First-principles data

VNb2TaO8 [P2/m], +2% uniaxial strain along [100], other dimensions held
functional: GGA-PBE
uniaxial stress, positive in tension: 3.963 GPa

In₂CS [R3m]
functional: LDA
remark: without LO-TO splitting
top optical phonon: 548 cm⁻¹

ordered Si₀.₅Ge₀.₅ [I2₁2₁2₁]
functional: PET-OMat-S (machine-learned potential)
elastic Debye temperature: 435.6 K

OsFeNi₆ [C2/m], (001)-plane biaxial strain: -1.5%
functional: GGA-PBE
volume: 11.2 Å³ per atom

ZrMoS₅ [Pm], at 4 GPa
functional: LDA
volume: 20.1 Å³ per atom

ordered Zr₀.₅Ti₀.₅Si [Pmmm]
functional: PET-OMAD-S (machine-learned potential)
lowest optical phonon at the zone centre (negative if imaginary): 95.05 cm⁻¹

lithium orthothiophosphate [I4̄2m]
functional: GGA-PBE
hole mass (harmonic mean over directions): 1.437 m_e

ordered Sn₀.₂Si₀.₈C [R3m], (0001) in-plane biaxial strain of +3%, no out-of-plane cell relaxation
functional: GGA-PBEsol
hole mass (harmonic mean over directions): 0.614 m_e
energy relative to the unstrained cell: 30.82 meV/atom
mean in-plane stress, positive in tension: 13.61 GPa

VNbO₄ [Pc], (001)-plane biaxial strain: -1.6%
functional: GGA-PBEsol
net moment: 0.33 μB per atom

GaAl₂Sb₃ [Imm2], ε_[010] = +2.25%, uniaxial
functional: HSE06@PBE
calculated smallest direct gap: 1.440 eV

NbMnFe₄ [P6̄m2]
functional: GGA-PBE
remark: doubtful: it includes the strain energy of another functional's geometry
energy of formation: -0.02 eV per atom

HfTiV4H8 [I-4], at 8 GPa
functional: r²SCAN
lattice constant a: 5.221 Å
lattice constant c: 7.673 Å
density: 6.957 g/cm³
mean distance to the nearest neighbour: 1.794 Å
shortest distance from Hf to its first shell of neighbours: 1.989 Å
longest distance from Hf to its first shell of neighbours: 2.008 Å